At the SG4 level, In2Ga2P3Bi in R3m shows a calculated energy band gap of 0.00 eV.